chalcopyrite CuInTe2, uniaxial strain ∥ [100]: -3% by DFT-PBEsol → lowest optical phonon frequency at Γ (imaginary shown as negative) 47.31 1/cm
InN8Sc7 (Cmmm) by PET-OMat-S (machine-learned potential) → lowest optical phonon frequency at Γ (imaginary shown as negative) 144.8 1/cm, directionally averaged lattice thermal conductivity κ_L at 300 K 13.33 W/m-K, lattice thermal conductivity (κ_xx + κ_yy + κ_zz)/3 at 300 K with one isotope per element 13.34 W/m-K
HfZr2C3 (P3m1), -1.6% biaxial strain in the (0001) plane by DFT-PBEsol → lowest optical phonon frequency at Γ (imaginary shown as negative) 58.91 1/cm
LuMo5 (P4/mmm) by DFT-PBEsol → lowest optical phonon frequency at Γ (imaginary shown as negative) 72.91 1/cm
Cs2CaCd2S4 (C2/m), -1.2% uniaxial strain along [100] by DFT (r2SCAN) → lowest optical phonon frequency at Γ (imaginary shown as negative) 41.11 1/cm, ⟨ε_∞⟩ 4.272, orientationally averaged refractive index in the long-wavelength limit 2.067
Li2NaP (Fm-3m) by DFT-PBEsol → lowest optical phonon frequency at Γ (imaginary shown as negative) 189.2 1/cm, ⟨ε_∞⟩ 6.944, orientationally averaged refractive index in the long-wavelength limit 2.635, n_e − n_o 0.000
B6TaW2 (R-3m) by HISS → lowest optical phonon frequency at Γ (imaginary shown as negative) 105.0 1/cm
AsGa4In3P6 (R3m), (0001) biaxial strain, ε = -3% by DFT (r2SCAN) → lowest optical phonon frequency at Γ (imaginary shown as negative) 34.69 1/cm
Mo3TaTi2 (Cmmm), uniaxial strain ∥ [100]: +2% by EAM (force field) → lowest optical phonon frequency at Γ (imaginary shown as negative) 88.54 1/cm
SnGe5Si2 (Pmm2) by DFT (r2SCAN) → lowest optical phonon frequency at Γ (imaginary shown as negative) 73.13 1/cm
AgPdSr2 (R3m) by hybrid DFT (HSE06) → lowest optical phonon frequency at Γ (imaginary shown as negative) 60.99 1/cm
Cd2Hg2Se5Zn (R3m) by DFT (r2SCAN) → lowest optical phonon frequency at Γ (imaginary shown as negative) 17.31 1/cm, directionally averaged lattice thermal conductivity κ_L at 300 K 0.851 W/m-K, κ_ph(300 K) perpendicular to the c axis 1.014 W/m-K, lattice thermal conductivity (κ_xx + κ_yy + κ_zz)/3 at 300 K with one isotope per element 0.855 W/m-K
LiNiRhSc (F-43m), lattice fixed to that of ScRhNiZn by DFT-PBEsol → lowest optical phonon frequency at Γ (imaginary shown as negative) 146.4 1/cm
CuAlGaS3Br (Cm), +4.5% shear strain between [001] and [010] by DFT (r2SCAN) → lowest optical phonon frequency at Γ (imaginary shown as negative) 53.96 1/cm, ⟨ε_∞⟩ 5.385, orientationally averaged refractive index in the long-wavelength limit 2.321
Ag5Fe4 (I4/mmm) by EAM (force field) → lowest optical phonon frequency at Γ (imaginary shown as negative) 88.68 1/cm
Ta4FeCo (I422) by PET-OMat-S (machine-learned potential) → lowest optical phonon frequency at Γ (imaginary shown as negative) 87.72 1/cm